First-principles data

- thermal ALD of RuAl on Al-terminated RuAl(100) from Ru(tmm)(CO)3, then Al(CH3)2Cl, then H2, doses: 10 Pa for 2 s then 100 Pa for 10 s then 100 Pa for 10 s, with 5 s purges, tmm: trimethylenemethane: a mean-field microkinetic model on r²SCAN+rVV10//rev-vdW-DF2 (worse than guessing on published processes) (remark: this model missed its lab check; growth from the precursor alone may be false; the model has no sink for the precursor's carbon, so any that stays limits growth; no growth of RuAl, with solid C favoured; that may be false, as this functional puts deposition too far uphill) net growth per cycle of aluminum at a deposition temperature of 100 °C 0.00 atoms/nm², net growth per cycle of ruthenium at a deposition temperature of 100 °C 0.00 atoms/nm²
- Al3Ta-on-Al3Ta(110) thermal ALD (Al-terminated starting surface, Ta(CH3O)5 pulse then Al(C2H5)3 pulse), doses: 10 Pa for 2 s then 100 Pa for 10 s, with 5 s purges: a mean-field microkinetic model on optB88-vdW//rev-vdW-DF2 (worse than guessing on published processes) (remark: this model missed its lab check; the model has no sink for the precursor's carbon, so any that stays limits growth; saturation is unsure, as dense layers rebuild the surface; no growth of Al3Ta, with solid Al2O3 favoured; that may be false, as this functional puts deposition too far uphill; the co-reactant alone keeps depositing its own metal) net growth per cycle of aluminum at a deposition temperature of 300 °C 0.00 atoms/nm², net growth per cycle of tantalum at a deposition temperature of 300 °C 0.00 atoms/nm²
- thermal ALD of Al3Sc on Al/Sc-terminated Al3Sc(111) from Sc(N(CH3)2)3, then Al(CH3)3, then H2, doses: 10 Pa for 2 s then 100 Pa for 10 s then 100 Pa for 10 s, with 5 s purges: a mean-field microkinetic model on r²SCAN+rVV10//rev-vdW-DF2 (worse than guessing on published processes) (remark: this model missed its lab check; growth from the precursor alone may be false; the model has no sink for the precursor's carbon, so any that stays limits growth; saturation is unsure, as dense layers rebuild the surface; the cycles deposit an excess of the co-reactant's metal, with solid AlN favoured; the co-reactant alone keeps depositing its own metal) net growth per cycle of aluminum at a deposition temperature of 400 °C 54 atoms/nm², net growth per cycle of scandium at a deposition temperature of 400 °C 0.00 atoms/nm²
- thermal ALD of RhAl on Al/Rh-terminated RhAl(110) from [RhCl(PF3)2]2, then AlH3(N(CH3)3), doses: 10 Pa for 2 s then 100 Pa for 10 s, with 5 s purges: a mean-field microkinetic model on optB88-vdW//rev-vdW-DF2 (worse than guessing on published processes) (remark: this model missed its lab check; growth from the precursor alone may be false; unlimited, CVD-like growth from an endless supply of gas, off the film's composition, with solid C favoured; the amount may depend on the film's assumed reach; the co-reactant alone keeps depositing its own metal) net growth per cycle of aluminum at a deposition temperature of 200 °C 60000 atoms/nm², net growth per cycle of rhodium at a deposition temperature of 200 °C 37 atoms/nm², net growth per cycle of aluminum at a deposition temperature of 300 °C 3.9e+06 atoms/nm², net growth per cycle of rhodium at a deposition temperature of 300 °C 56 atoms/nm²
- thermal ALD of TiAl on Al-terminated γ-TiAl(110) from Ti(CH3)Cl3, then Al(CH3CH(CH2)CH3)3, doses: 10 Pa for 2 s then 100 Pa for 10 s, with 5 s purges: a mean-field microkinetic model on RPBE//rev-vdW-DF2 (worse than guessing on published processes) (remark: this model missed its lab check; growth from the precursor alone may be false; the model has no sink for the precursor's carbon, so any that stays limits growth; saturation is unsure, as dense layers rebuild the surface; no growth of TiAl, with solid TiC favoured; that may be false, as this functional puts deposition too far uphill; the precursor alone deposits more if its residues can form a compound; not yet steady) net growth per cycle of aluminum at a deposition temperature of 100 °C 0.00 atoms/nm², net growth per cycle of titanium at a deposition temperature of 100 °C 0.015 atoms/nm², net growth per cycle of aluminum at a deposition temperature of 200 °C 0.00 atoms/nm², net growth per cycle of titanium at a deposition temperature of 200 °C 0.013 atoms/nm², net growth per cycle of aluminum at a deposition temperature of 300 °C 0.00 atoms/nm², net growth per cycle of titanium at a deposition temperature of 300 °C 0.079 atoms/nm²
- thermal ALD of NiAl on Al/Ni-terminated NiAl(110) from Ni(EtCp)2, then Al(CH3)3, doses: 10 Pa for 2 s then 100 Pa for 10 s, with 5 s purges: a mean-field microkinetic model on r²SCAN+rVV10//rev-vdW-DF2 (worse than guessing on published processes) (remark: this model missed its lab check; growth from the precursor alone may be false; the model has no sink for the precursor's carbon, so any that stays limits growth; no growth of NiAl, with solid C favoured; that may be false, as this functional puts deposition too far uphill; not yet steady) net growth per cycle of aluminum at a deposition temperature of 300 °C 0.00 atoms/nm², net growth per cycle of nickel at a deposition temperature of 300 °C 0.00 atoms/nm², net growth per cycle of aluminum at a deposition temperature of 400 °C 0.053 atoms/nm², net growth per cycle of nickel at a deposition temperature of 400 °C 0.00 atoms/nm²
- thermal ALD of Al3Ti on Al-terminated Al3Ti(110) from Ti(N(CH3)2)3Cp, then Al(CH3)2Cl, then H2, doses: 10 Pa for 2 s then 100 Pa for 10 s then 100 Pa for 10 s, with 5 s purges: a mean-field microkinetic model on optB88-vdW//rev-vdW-DF2 (worse than guessing on published processes) (remark: this model missed its lab check; the model has no sink for the precursor's carbon, so any that stays limits growth; saturation is unsure, as dense layers rebuild the surface; no growth of Al3Ti, with solid TiC favoured; that may be false, as this functional puts deposition too far uphill) net growth per cycle of aluminum at a deposition temperature of 100 °C 0.00 atoms/nm², net growth per cycle of titanium at a deposition temperature of 100 °C 0.00 atoms/nm²
- thermal ALD of CoAl on Al/Co-terminated CoAl(110) from Co(iPr-dad)2, then Al(C2H5)3, doses: 10 Pa for 2 s then 100 Pa for 10 s, with 5 s purges, iPr-dad: 1,4-diisopropyl-1,4-diazabutadiene: a mean-field microkinetic model on rev-vdW-DF2 (worse than guessing on published processes) (remark: this model missed its lab check; the model has no sink for the precursor's carbon, so any that stays limits growth; no growth of CoAl, with solid C favoured; that may be false, as this functional puts deposition too far uphill; not yet steady) net growth per cycle of aluminum at a deposition temperature of 200 °C 0.059 atoms/nm², net growth per cycle of cobalt at a deposition temperature of 200 °C 0.00 atoms/nm², net growth per cycle of aluminum at a deposition temperature of 400 °C 0.18 atoms/nm², net growth per cycle of cobalt at a deposition temperature of 400 °C 0.00 atoms/nm²
- thermal ALD of CuAl2 on Al-terminated θ-CuAl2(001) from Cu(hfac)2, then Al(CH3)3, doses: 10 Pa for 2 s then 100 Pa for 10 s, with 5 s purges, hfac: hexafluoroacetylacetonate: a mean-field microkinetic model on RPBE//rev-vdW-DF2 (worse than guessing on published processes) (remark: this model missed its lab check; the precursor already loosens a ligand as it lands; the model has no sink for the precursor's carbon, so any that stays limits growth; saturation is unsure, as dense layers rebuild the surface; no growth of CuAl2, with solid C favoured; that may be false, as this functional puts deposition too far uphill; the co-reactant alone keeps depositing its own metal; not yet steady) net growth per cycle of aluminum at a deposition temperature of 400 °C 0.021 atoms/nm², net growth per cycle of copper at a deposition temperature of 400 °C 0.00 atoms/nm²